Al3ZnPt4(100) surface (space group I4/mmm) (6.0 Å film) was studied in HSE06 hybrid DFT, where its workfunction equals 4.8 eV.

Within HSE06 hybrid DFT, a (110) film of MoP (about 8 Å thick, with As for the outermost P) is found to have a workfunction of 4.4 eV.

Within HSE03, Al7Co2Fe2(100) surface (space group C2/m) (8.9 Å film) is found to have a workfunction of 4.0 eV.

Th2Ge(101) surface (space group I4/mcm) (6.9 Å film) was studied in DFT (PBEsol), where its workfunction equals 3.1 eV.

The (001) surface of CuPSe (space group Pnma) (5.4 Å film) was studied in HSE06 hybrid DFT, where its workfunction equals 5.0 eV.

NiIr2(010) surface (space group Immm) (12.9 Å film) was studied in HSE06 hybrid DFT, where its workfunction equals 5.7 eV.

The (010) surface of Ti3Nb (space group Amm2) (7.9 Å film) was studied in DFT (PBEsol), where its workfunction equals 3.4 eV.

Within DFT (PBEsol), Al2CuCo3(11-20) surface (space group P3m1) (6.5 Å film) is found to have a workfunction of 4.4 eV.

ZrYAs(100) surface (space group I4/mmm) (8.1 Å film) was studied in DFT (PBEsol), where its workfunction equals 3.5 eV.

SnNiAuIn(010) surface (space group C2/m) (6.2 Å film) was studied in r2SCAN meta-GGA, where its workfunction equals 4.5 eV.

Pt2BaSb2(110) surface (space group C2/m) (19.1 Å film) was studied in DFT (PBEsol), where its workfunction equals 3.9 eV.

Within HSE06 hybrid DFT, a thin (001)-oriented layer of AlGaSc (about 8 Å thick (on the ordered crystal's own axes), with Ge for the outermost Ga) is found to have a workfunction of 3.1 eV.

Al5Pt4Rh(110) surface (space group P4/m) (14.3 Å film) was studied in DFT (PBEsol), where its workfunction equals 4.5 eV.

The (101) surface of Pd3Al (space group I4/mcm) (8.9 Å film) was studied in DFT (PBEsol), where its workfunction equals 4.9 eV.

The (10-10) surface of In2Sn7 (space group P-31m) (9.8 Å film) was studied in HSE12s+SOC, where its workfunction equals 4.0 eV.

Zn4Au3Rh2(10-10) surface (space group P-3m1) (7.4 Å film) was studied in r2SCAN+D3(BJ)+SOC, where its workfunction equals 4.6 eV.